## ordered Sn1.5Ge1.5N4 (space group No. 174)
r2SCAN+rVV10 results
calculated electronic band gap: 1.16 eV